Crystal	Symmetry	System	Functional	Remark	Result
the reaction CH2C* → CH2* + C* on Al/Rh-terminated RhAl(110)	-	-	rev-vdW-DF2	-	length of the breaking C-C bond at the TS 2.26 angstrom; TS imaginary mode frequency with a frozen slab (absolute value) 263 cm⁻¹; net charge on the adsorbate at the saddle point (Bader partitioning) -1.26 e; zero-point energy correction to the forward activation energy -0.08 eV
the gas-phase reaction BiMe → Bi + Me	-	-	PBE0-D3(BJ)	-	length of the Bi-C bond to the dissociating ligand before dissociation 2.258 angstrom; total Mayer-Wiberg bond order to the leaving ligand 0.99; relaxed force constant of the dissociating bond 176 N/m; Σq_Bader over the atoms of the leaving ligand, reactant state -0.30 e; non-ZPE-corrected dissociation energy to fragments in their unrelaxed geometries 223 kJ mol⁻¹
zinc-blende indium phosphide	-	substitutional chlorine impurity at the phosphorus site (ClP), defect charge of +2	DFT (PBEsol)	-	Cl-In bond length (4 nearest In atoms) 2.86 angstrom; spring constant along the Cl–In axis for each of the 4 nearest In atoms 0.2 eV/Å²
surface reaction Ti(CH3)Cl3(ads) + H(ads) → Ti(CH3)Cl2(ads) + HCl(ads) on γ-TiAl(110), Al-terminated	-	-	rev-vdW-DF2	-	length of the breaking Ti-Cl bond in the transition state 4.17 angstrom; TS Cl···H distance (bond formation) 1.51 angstrom; TS imaginary mode frequency with a frozen slab (absolute value) 460 cm⁻¹; net charge on the adsorbate at the saddle point (Bader partitioning) -1.53 e; zero-point energy correction to the forward activation energy -0.13 eV
H interstitial in 3:1:1 (In:Ga:Zn) amorphous In-Ga-Zn oxide	-	site-averaged value	HSE06 hybrid DFT	a learned potential made the glass; not checked against measurements	lowest one-hop O–O proton transfer barrier, q = +1 0.62 eV
Si(100)-(2×1), with one H on each dimer atom	-	etch step (*Si)2(*SiH)SiH + H2O2(g) → (*Si)2SiH(OH) + *SiH(OH) (H2O2 breaking the Si-Si dimer bond), 1.18 nm² cell	HSE06-D3(BJ)//r²SCAN+rVV10	not checked against measurements; other bonds change too	ΔE from the separated reactants to the product -4.88 eV
a free-standing (100) film of 6 cation layers cut from monoclinic (P21/c) HfO2	-	with 4 H2O taken up on each face per 27 Å² cell	PBEsol on r²SCAN+rVV10 geometries	the same calculation in r2SCAN+rVV10 missed its lab check	E_surf (mean of both faces, relative to the crystal and free H2O at 0 K) -1.0 J/m^2; binding energy per adsorbed H2O relative to the pristine film (negative for favorable binding) -1.200 eV
O interstitial in 3:1:2 (In:Ga:Zn) amorphous In-Ga-Zn oxide	-	site-averaged value	HSE06 (relaxed in HSE06)	a learned potential made the glass; not checked against measurements, and a related check on crystals missed	effective electron correlation energy (U) -0.90 eV
a Si vacancy near the interface of SiO2 on the polar faces of 4H-SiC	-	3.8 Å into the 4H-SiC from interface 2, the C face, (000-1), of 4H-SiC against SiO2, at a site bonded to 4 C	r2SCAN meta-GGA	one site in one model; the same calculation in HSE06 missed its lab check	effective correlation energy U for defect charge q = -2 0.51 eV; effective correlation energy U for defect charge q = -3 0.51 eV
the gas-phase dissociation HfH2F⁺ → HfHF + H⁺	-	-	ωB97M-V//ωB97X-D3(BJ)	not checked against measurements; spin-contaminated	dissociation energy (T = 0 K) 9.19 eV
ZrO2	P42/nmc	interstitial K	r2SCAN meta-GGA	a lower state may be missing; the spin is unsure	no. of unpaired e⁻ (charge +1) 0.0; no. of unpaired e⁻ (charge 0) 1; on-site magnetic moment of K in the 0 charge state, integrated over the PAW sphere 0.15 μ_B
wurtzite beryllium oxide	-	substitutional indium impurity at the beryllium site (InBe)	HSE06 hybrid DFT	the host's gap may be too narrow; this method missed its lab check	(+1/0) defect level above the top of the valence band 6.38 eV; (+1/0) defect level below the bottom of the conduction band 3.18 eV; (0/−1) defect level above the top of the valence band 6.67 eV; (0/−1) defect level below the bottom of the conduction band 2.90 eV; (−1/−3) defect level above the top of the valence band 8.96 eV; (−1/−3) defect level below the bottom of the conduction band 0.61 eV
oxygen-vacancy–nitrogen complex near the interface of an amorphous Al2O3 film on amorphous InGaZn4O7	-	at a depth of 0.1 Å in amorphous Al2O3 from interface 1	r2SCAN meta-GGA	one site in one model; the glass itself may hold the carrier; the same calculation in HSE06 missed its lab check	ε(+1/-1) − E_VBM, a-InGaZn4O7 0.68 eV
(2×1)-reconstructed Ge(100) surface with each dimer atom capped by a single H	-	etch step (*Ge)2(*GeH)GeF + HF(g) + H2O(g) → (*Ge)(*GeH)GeF2 + *GeH + H2O(g) (HF breaking the Ge-Ge back bond, with H2O as the proton's relay), 1.28 nm² supercell	transition-state theory on r²SCAN+rVV10	this method missed its lab check on barriers	log10 of the rate constant in s⁻¹ for reaction from the adsorbed state at 25 °C -12.8; log10 of the rate constant in s⁻¹ for reaction from the adsorbed state at 250 °C -1.9; log10 of the rate constant in s⁻¹ for reaction from the adsorbed state at 600 °C 4.0
otherwise H-covered GaN(0001)	-	reaction GaCH3(g) + NH2* → NH(GaH(CH3))* (insertion in a surface bond) at a surface Ga atom, H on three top atoms in four, a neighbouring Ga bears H, 1.05 nm² cell	transition-state theory on ωB97M-V//r²SCAN+rVV10	not checked against measurements; a higher saddle may lie on the way; the surface rearranged as it relaxed	log10(rate/s⁻¹) per free site from the gas at 1 Torr, 1100 °C 1.6; log10 of the rate constant in s⁻¹ from the adsorbed state at 700 °C -1.4; log10 of the rate constant in s⁻¹ from the adsorbed state at 900 °C 1.0; log10 of the rate constant in s⁻¹ from the adsorbed state at 1100 °C 2.7
hydroxylated α-Al2O3(0001) (15.3 bridging OH/nm²)	-	ordered monolayer of the silanetriol C4H12O3Si (O-H* + R-Si(OH)3 → O-Si(OH)2R* + H2O, R = butyl)	BEEF-vdW on rev-vdW-DF2 geometries	this kind of calculation missed its lab check; the silanes aren't cross-linked	grafting density that minimizes the energy per molecule (candidates 3.41 and 5.11) 3.41 molecules/nm²
the aqueous cleavage of the Si-N bond of Si(NH2)-NH at a corner of the cage Si4(NH)6, whose other corners bear H (a cluster model of silicon nitride) by F⁻	-	3 further explicit waters, etchant at 1 mol/L, associative path	PBE0-D3(BJ)/SMD//B3LYP-D4	this method missed its lab check; the change with temperature is unreliable; ωB97M-V's Si-N barriers are far below those from measured etch rates	log10 of the pseudo-first-order Eyring rate constant per bond in s⁻¹ at 80 °C and 1 mol/L etchant 2.9
unmodified molybdenum (110)	-	ordered monolayer of the thiol C11H24S (R-SH → RS* + ½ H2, R = undecyl), 2-molecule cell, 4.09 molecules/nm²	optB88-vdW on rev-vdW-DF2 geometries	not checked against measurements	SAM formation energy per molecule vs the unfunctionalized surface and gas-phase precursor (negative if exothermic) -3.61 eV
H diffusion along the fcc Rh Σ3[1-10](112) STGB	-	-	RPBE	the same calculation in r2SCAN missed its lab check	Em(H_i) along [1-10] 0.06 eV; Em(H_i) along [11-1] 0.57 eV
first transition state in the aqueous cleavage of the Si-C bond of SiF3-CH3 (a cluster model of a low-k organosilicate) by HF2⁻	-	3 further explicit waters, etchant at 1 mol/L, associative path; at this point: Si-F forms	B3LYP-D4/C-PCM	-	silicon–carbon separation along the bond to the leaving group 1.834 angstrom; imaginary-mode frequency νi (magnitude) 104 cm⁻¹; interatomic distance r(Si-F) for the developing bond 2.307 angstrom; entering group–reaction centre–leaving group angle 82 deg
formation of the Fe(CO)2⁺/F⁻ ion pair in electron collisions with free FeF(CO)2 molecules	-	-	PBE0-D3(BJ)//ωB97X-D3(BJ)	not checked against measurements; a ground state's spin is unsure	thermodynamic threshold (T = 0 K) 8.20 eV
bare Ru(0001)	-	reaction HfCpCl3 → Hf(C5H5)Cl2* + Cl* (HfCpCl3 = trichloro(cyclopentadienyl)hafnium) at a full inhibitor layer of bis(dimethylamino)dimethylsilane (bound by SiMe2(NMe2)2 → SiC6H17N2* + ½ H2; 1.9 per nm²), less one molecule per cell,, 1.57 nm² cell, gas at 10 Pa	transition-state theory on r²SCAN+rVV10	not checked against measurements; the product can fall back, so it assumes a further step that takes 1 s; with estimated vibrations	log10(r_net / s⁻¹) per site at 150 °C, competing reactions neglected 1.3; log10(r_net / s⁻¹) per site at 250 °C, competing reactions neglected 1.2; log10(r_net / s⁻¹) per site at 350 °C, competing reactions neglected 1.1
OH-terminated amorphous SiO2 (4.1 OH nm⁻²)	-	reaction O-H* + AlMe2(OiPr) → O-AlMe2* + iPrOH (AlMe2(OiPr) = isopropoxodimethylaluminium) at a full inhibitor layer of (dimethylamino)trimethylsilane (bound by SiMe3(NMe2) + H* → SiC3H9* + C2H7N; 2.8 per nm²), 1.45 nm² surface unit cell	HSE06-D3(BJ)//r²SCAN+rVV10	not checked against measurements; one patch of a glass that a learned potential made; the slab has a lower form	apparent activation energy relative to the separated reactants 0.20 eV; transition-state energy relative to the adsorbed state 0.90 eV; ΔEr for forming the adsorbed products from the non-interacting reactants -0.50 eV; energy of the separated products relative to the separated reactants -0.38 eV
InGaZnO4 quenched into the amorphous state at 270 K ps⁻¹	-	In atom (bonded to 6 O at 2.13 to 2.35 Å), defect-free quenched configuration #5	r²SCAN with semicore states	such values missed their lab check, which had only other elements; a learned potential made the glass; the sign means little, as η is near 1	C_Q (e²qQ/h) of ¹¹⁵In 111 MHz
reaction of surface-bound MoO2(NH2)Cl2 with one hydrogen adatom that leaves MoO2(NH2)Cl and HCl adsorbed on the Mo/N-terminated (001) face of beta-phase Mo2N	-	-	rev-vdW-DF2	this method puts whole depositions too far uphill	ΔE of reaction with adsorbates at infinite separation 0.82 eV
Si-doped SnO2 (P42/mnm, 4.17% of Sn sites substituted, 1.1×10²¹ cm⁻³)	-	periodic array of neutral dopants, at the undoped r2SCAN lattice, site symmetry mmm	r2SCAN meta-GGA	not checked against measurements	average distance from Si to its nearest neighbors 1.858 angstrom; smallest interatomic separation between Si and its nearest neighbors (NN) 1.847 angstrom; longest Si nearest-neighbor bond length 1.881 angstrom; shift of Si away from its nominal lattice site 0.00 angstrom; average nearest-neighbor distance of the replaced atom in the undoped crystal 2.064 angstrom
diffusion of the interstitial H along the (114)[1-10] symmetric tilt grain boundary in C11b WSi2	-	-	r2SCAN meta-GGA	not checked against measurements	migration energy along [1-10] 0.66 eV; migration energy along [22-1] 1.09 eV; minimum migration barrier over directions, relative to the bulk value 0.35 eV; migration barrier in the easiest direction minus the bulk's, plus the segregation energy -0.68 eV
gaseous HCNH	-	name: iminomethyl radical	ωB97M-V//ωB97X-D3(BJ)	not checked against measurements	VIE 8.84 eV; negative-ion vertical detachment energy 0.88 eV
amorphous HfO2 between TiN(001) electrodes	-	Hf atom (bonded to 5 O at 2.05 to 2.48 Å and 1 N at 2.33 Å; 1.8 Å from the defect's centre; 2.4 Å into the amorphous HfO2 from the electrode's outer plane) at an O vacancy (2.0 Å into the amorphous HfO2 from the electrode's outer plane) in a stack	r²SCAN ΔSCF	atoms' shifts narrowly missed their lab check; one small model of the interface; the stack has a lower, rebuilt form; the oxide's binding energies are probably too high	Hf 4f binding-energy shift from gaseous HfF4 (Fermi-level reference for the solid, vacuum-level reference for the gas) -8.78 eV
an extra Mo atom in amorphous SiO2 with one OH group to six Si	-	charge +3, Fermi level at mid-gap, mean over cells' lowest sites	r²SCAN+rVV10 on r²SCAN geometries	not checked against measurements; the glass is a bond-switching model; the glass settled further in some cells	dissolution energy relative to bulk Mo 6.71 eV; solution energy relative to a free molybdenum atom 0.73 eV
6.25 cat% Al-doped polar orthorhombic HfO2 (Pca21) with charge-compensating vacancies on 1.56% of the oxygen sites and dopants sequentially filling neighboring cation layers perpendicular to the c axis	-	fully relaxed Hf30Al2O63 supercell	HSE06 hybrid DFT	not checked against measurements	a-axis lattice parameter 5.243 angstrom; unit-cell parameter b 5.019 angstrom; unit-cell edge c 5.052 angstrom
zincblende AlN with 25% Yb cation substitution	-	stress-free, Al36Yb12N48 SQS supercell, one configuration	r²SCAN+rVV10	not checked against measurements	energy above the wurtzite phase 110.9 meV per formula unit